The (110) surface of CoNi2Sn4 [C2/m] (11.3 Å film) was studied in HSE03, where its calculated VBM–CBM gap equals 0.00 eV.

Within r2SCAN, La<sub>2</sub>AgAuSi<sub>2</sub> [C2/m, No. 12] is found to have a D<sub>calc</sub> of 7.517 g/cm^3, a nearest-neighbor distance averaged over all atoms of 2.784 Å, a lattice parameter a of 18.34 Å, a b-axis length of 4.422 Å, a c of 7.657 Å and a conventional unit cell angle β of 114.6 degrees.

In incorporated on the Ga sublattice in Sr<sub>3</sub>Ga<sub>2</sub>P<sub>4</sub> [C2/c, No. 15] (site fraction 1/8) was studied in r2SCAN, where its lattice parameter a equals 13.24 Å, its b-axis length equals 10.27 Å, its c equals 6.690 Å, its average nearest-neighbor distance at the 4-coordinate dopant site equals 2.558 Å and its per-atom volume change ΔV/V<sub>0</sub> equals 1.214 %.

Within PET-OMat-S (machine-learned potential), Si incorporated on the Ga sublattice in GaAl<sub>2</sub>BAs<sub>4</sub> [R3m, No. 160] (site fraction 1/4) is found to have a substitutional energy of 0.91 eV.